{"formula": "UAsS", "sg": "I4/mmm", "case": "neutral sulfur-site vacancy, periodic cell with 30 atoms", "xc": "SOGGA", "density of electronic states g(E) within roughly 0.4 eV on either side of the Fermi level [states/eV per atom]": 1.782, "spin polarisation near the Fermi level [%]": 66.44, "maximum site-projected spin moment [μ_B]": 2.081}
{"formula": "Ta2Pd", "sg": "P4/nmm", "case": "neutral interstitial boron atom, periodic cell with 24 atoms", "xc": "r²SCAN+SOC", "density of electronic states g(E) within roughly 0.4 eV on either side of the Fermi level [states/eV per atom]": 0.725}